First-principles data

Compound & Space group & System & Theory & Result \\
\hline
pavonite (Bi$_3$AgS$_5$) & - & +1.5% (100) biaxial strain & PET-MAD-S 1.6 (machine-learned potential) & strain energy per atom 2.016 meV/atom; ⟨σ$_∥$⟩ (tension positive) 0.847 GPa \\
Sn$_2$NiPd & P4mm & +4.5% (001) biaxial strain & PET-OMat-S (machine-learned potential) & strain energy per atom 31.10 meV/atom; ⟨σ$_∥$⟩ (tension positive) 5.746 GPa \\
Xe (xenon) & Im$\bar{3}$m & +1.2% shear deformation between [001] and [110] & DFT-LDA & strain energy per atom 0.135 meV/atom; shearing stress (τ) 0.074 GPa \\
pyrite-type lead dioxide & - & +1% strain applied along the [111] axis & SevenNet-0 (machine-learned potential) & strain energy per atom 0.582 meV/atom; uniaxial stress (+ tensile, − compressive) 1.383 GPa \\